Computed values

RPBE ΔSCF on r2SCAN+rVV10 geometries gives a surface Co atom (bonded to 9 Co, and to Co of the adsorbate; 0.1 Å below the adsorbate-free surface's top heavy atom; one of 2 alike) beside intact adsorbed CoCp2 on clean Co(0001) (θ = 1.19 nm⁻²) (remark: its lab check passed, but had no case like this; partly dissociated, with a bond stretched by over 18%; its calibration, in a metal, may not carry over; at best metastable, as a reacted form is lower; about the mean of a spin-split line) a Co 2p3/2 BE (vs. E_F, one-point calibration to experiment) of 778.33 eV.